Computed values

amorphous InGaZnO4, Ga atom (bonded to 4 O; 3.14 Å from the defect) at an O vacancy (charge 0; the missing O was bonded to 2 Ga and 1 Zn; nearest metals Ga at 1.3 Å, Zn at 1.9 Å, Ga at 2.5 Å, Ga at 3.1 Å and Zn at 3.4 Å)
functional: r2SCAN meta-GGA
remark: such values missed their lab check; a learned potential made the glass; the sign means little, as η is near 1
⁷¹Ga quadrupolar coupling constant C_Q: 17.5 MHz
electric-field-gradient (EFG) asymmetry η: 0.93